pristine tungsten (110) substrate, surface W atom (bonded to 10 W, and to C and Co of the adsorbate; level with the adsorbate-free surface's top heavy atom) beside reacted CoCp(CO)2 (split into C6H5CoO (on W) and CO (on W)), coverage 0.88 per nm² / r²SCAN ΔSCF on r²SCAN+rVV10 geometries (remark: its lab check passed, but had no case like this; other products may be lower) / core-level W 4f7/2 binding energy (from the Fermi level, calibrated to one measured line) 31.30 eV / core-level W 4f7/2 binding-energy shift (relative to the substrate's own line) -0.09 eV / initial-state part of the W 4f7/2 shift (relative to the substrate's own line) -0.01 eV / final-state (screening) part of the W 4f7/2 shift (relative to the substrate's own line) -0.08 eV